## InGaZnO4 quenched into the amorphous state at 3 K ps⁻¹, O atom (bonded to 1 Ga and 2 Zn; 3.75 Å from the defect) at interstitial H (charge +1; as a hydroxyl; nearest metals Ga at 2.5 Å, Ga at 2.6 Å, In at 2.6 Å, In at 2.7 Å and In at 2.7 Å)
LAK on r2SCAN geometries results
remark: such values missed their lab check; a learned potential made the glass
electric quadrupole coupling constant C_Q of the O-17 nucleus: 5.17 MHz